DFT results

## monoclinic MgHfTa2O8 (space group C2), neutral oxygen vacancy defect (Vac_O) (site 2 of 4), 24-atom cell, from the pure elements
SevenNet-0 (machine-learned potential) results
E_f: 6.16 eV

## tetragonal SnSi11 (space group P-4m2), neutral tin antisite on the silicon site (Sn_Si) (site 1 of 6), 24-atom cell, Sn-rich
PET-OMat-S (machine-learned potential) results
E_f: 0.63 eV

## body-centered cubic Ta, neutral interstitial carbon atom (C_i), 32-atom cell, from the pure elements
MACE-MPA-0 (machine-learned potential) results
E_f: -1.18 eV

## rhombohedral Hf2CN (space group R-3m), neutral hafnium vacancy defect (Vac_Hf) (next to 6 C), 32-atom cell, from the pure elements
DFT (PBEsol) results
E_f: 7.99 eV

## rhombohedral YCu3Te3 (space group R-3), neutral copper vacancy defect (Vac_Cu), 28-atom cell, from the pure elements
PET-OMat-S (machine-learned potential) results
E_f: -0.20 eV

## tetragonal ZrTi2Ga4 (space group I4/mmm), neutral gallium vacancy defect (Vac_Ga), 28-atom cell, from the pure elements
r2SCAN meta-GGA results
E_f: 2.57 eV

## hexagonal InAlO3 (space group P63/mmc), neutral aluminum vacancy defect (Vac_Al), 30-atom cell, from the pure elements
DFT (PBE) results
E_f: 11.36 eV

## trigonal In2AlSbAs2 (space group P3m1), neutral antimony vacancy defect (Vac_Sb), 24-atom cell, from the pure elements
PET-OMat-S (machine-learned potential) results
E_f: 1.38 eV

## rhombohedral ordered CdIn0.5Ga1.5O4 (space group R-3m), neutral indium interstitial (In_i), 28-atom cell, from the pure elements
DFT (PBE) results
E_f: 4.98 eV

## monoclinic ordered Ga0.5Al0.5N (space group Cm), neutral aluminum antisite on the gallium site (Al_Ga) (site 1 of 3), 48-atom cell, from the pure elements
DFT-LDA results
remark: doubtful: it includes the strain energy of another functional's geometry
E_f: -1.81 eV

## Zn2NCl (space group P3m1), neutral Zn vacancy (3-fold site), under +2% of biaxial strain in the (0001) plane (on the ordered crystal's own axes), 36-atom cell, from the pure elements
SevenNet-0+D3(BJ) (machine-learned potential) results
E_f: 4.22 eV

## beta-Ge3N4 (space group P63/m), neutral Ge interstitial, 28-atom cell, Ge-rich
RPBE results
remark: doubtful: it includes the strain energy of another functional's geometry
E_f: 5.18 eV

## cubic BN (space group F-43m), neutral nitrogen vacancy defect (Vac_N), 32-atom cell, B-rich
SevenNet-0 (machine-learned potential) results
E_f: 3.49 eV

## tetragonal ordered KBr0.5Cl0.5 (space group P4/mmm), neutral chlorine antisite on the bromine site (Cl_Br), 32-atom cell, from the pure elements
DFT (PBE) results
remark: doubtful: it includes the strain energy of another functional's geometry
E_f: -0.37 eV

## tetragonal CsTlClI (space group P4mm), neutral iodine vacancy defect (Vac_I), 32-atom cell, from the pure elements
DFT (PBEsol) results
E_f: 2.97 eV

## GeS2, neutral germanium vacancy defect (Vac_Ge) in a sheet, 36-atom cell, S-rich
SevenNet-0 (machine-learned potential) results
remark: doubtful: this method may have relaxed the cell to another structure than the given one
E_f: 2.36 eV

## CuAu-ordered GaP0.5As0.5, neutral phosphorus vacancy defect (Vac_P), 32-atom cell, from the pure elements
MACE-MPA-0 (machine-learned potential) results
E_f: 2.82 eV

## monoclinic AgP2 (space group P21/c), neutral interstitial hydrogen atom (H_i), 24-atom cell, from the pure elements
PET-OMat-S (machine-learned potential) results
E_f: 1.06 eV

## monoclinic WRe3B8 (space group Cm), neutral rhenium vacancy defect (Vac_Re) (site 2 of 2), 24-atom cell, from the pure elements
SCAN results
remark: doubtful: it includes the strain energy of another functional's geometry
E_f: 5.61 eV

## monoclinic ordered Zr0.25Ti0.75O2 (space group Pm), neutral titanium interstitial (Ti_i), 24-atom cell, from the pure elements
r2SCAN meta-GGA results
E_f: 0.33 eV

## tetragonal CGeSi14 (space group P-4m2), neutral silicon vacancy defect (Vac_Si) (site 3 of 4), 32-atom cell, from the pure elements
DFT (PBEsol) results
E_f: 2.80 eV

## tetragonal Tl4CdOCl4 (space group I4/mmm), neutral interstitial hydrogen atom (H_i), 30-atom cell, from the pure elements
WC results
remark: doubtful: it includes the strain energy of another functional's geometry
E_f: 0.60 eV

## trigonal Au2Cu (space group P-3m1), neutral interstitial nitrogen atom (N_i), 27-atom cell, Au-rich
DFT (PBE) results
E_f: 2.74 eV

## BaFeNiAl9 (space group P-6m2), neutral Ni interstitial, 24-atom cell, from the pure elements
DFT (PBE) results
remark: doubtful: it includes the strain energy of another functional's geometry
E_f: 0.57 eV